Within r²SCAN, Nb6InSb (space group Pm-3, no. 200) is found to have an antimony 5s occupation number per atom of 1.3, an occupied Sb 5s band center relative to the Fermi level of -10.57 eV, an antimony 5p occupation number per atom of 3.3 and an occupied Sb 5p band center relative to the Fermi level of -4.13 eV.
Within r²SCAN, Ta4Mo (space group I4/m, no. 87) is found to have a tantalum 5d occupation number per atom of 4.0, an occupied Ta 5d band center relative to the Fermi level of -1.92 eV, a molybdenum 4d occupation number per atom of 5.4 and an occupied Mo 4d band center relative to the Fermi level of -2.03 eV.